DFT-r2SCAN predicts that interstitial Na at the C core of the Lomer edge dislocation in SiC [F-43m] (Burgers vector 1/2⟨110⟩, line along ⟨110⟩, glide plane (001), core structure: 5/7 ring, one defect per 12.3 Å of line) (remark: the crystal between the cell's cores is strongly sheared) has a distance between Na and its closest neighboring atom at the core, charge +1 of 2.22 Å, a q_Löwdin(Na) at the dislocation core, defect charge q = +1 of 0.80 e, a distance of the lowest-energy site from the dislocation core centre, charge state +1 of 0.9 Å and a Voronoi excess volume, before segregation, of its most favourable core site at charge +1 of 1.1 %.